DFT results

hexagonal HfSnAs₂ in P-6m2, No. 187 | DFT-r2SCAN | number of 4p electrons per arsenic atom in filled states 3.8 | occupied As 4p band centre relative to E_F -3.11 eV
Sr4As2Te in Fd-3m | r2SCAN+rVV10 | As quadrupolar coupling magnitude 30.9 MHz | highest ν_NQR(As) 15.5 MHz | Te-site V_zz 0.00 ×10²¹ V/m²
monoclinic MgAg₃ZnGa in P2₁/m, No. 11 | DFT-r2SCAN | number of 4d electrons per silver atom in filled states 9.8 | occupied Ag 4d band centre relative to E_F -5.24 eV | number of 3d electrons per zinc atom in filled states 10 | occupied Zn 3d band centre relative to E_F -7.78 eV | number of 4s electrons per gallium atom in filled states 1.4 | occupied Ga 4s band centre relative to E_F -6.14 eV
tetragonal Pd₅HgAs in P4/mmm, No. 123 | DFT-r2SCAN | C_abs/V of a small sphere in water (400–700 nm) 18 μm²/μm³ | C_abs/V of a small sphere in water (700–1350 nm) 4.8 μm²/μm³
monoclinic SrPbBr₄ in C2/m, No. 12 | r2SCAN+rVV10 | volume 35.8 Å³/atom
YSc3Au4 in R-3m | DFT-r2SCAN | width of the photon-energy range with hyperbolic dispersion 0.00 eV | average interband dielectric loss factor ε″ over the 800–2500 nm band 30
triclinic TlZnBr₃ in P1, No. 1 | r2SCAN + spin-orbit coupling | SOC-induced valence-band spin splitting 51 meV | linear spin-splitting coefficient for holes 0.19 eV Å | conduction-electron spin splitting 230 meV
C10H28Cl4N4O4 in P-1 | r2SCAN+rVV10 shifted to the HSE06 gap | refractive index at 589 nm nearly normal to the ab plane 1.60 | principal refractive index at 589 nm (4° from a) 1.62 | index of refraction at 589 nm along a principal axis tilted 4° from b 1.63